DFT results

We ran r2SCAN on the Na_C defect in 3C-CSi (space group F-43m, No. 216) and found that its distance from the Na atom to its nearest neighbour, Si (charge +3) is 2.33 Å, its displacement of the Na atom from the lattice site (charge +3) is 0.94 Å, its distance from the Na atom to its nearest neighbour, Si (charge +2) is 2.31 Å, its displacement of the Na atom from the lattice site (charge +2) is 0.93 Å, its distance from the Na atom to its nearest neighbour, Si (charge +1) is 2.35 Å and its displacement of the Na atom from the lattice site (charge +1) is 0.96 Å.

We ran DD-RSH-CAM on the Na_i defect in GeSi3 (space group P-4m2, No. 115) (an ordered alloy) and found that its distance from the Na atom to its nearest neighbour, Si (charge +1) is 2.53 Å.

When the Na_Si defect in diamond cubic Si (space group Fd-3m, No. 227) is calculated with HSE06, the distance from the Na atom to its nearest neighbour, Si (charge -2) is 2.67 Å and the displacement of the Na atom from the lattice site (charge -2) is 1.07 Å.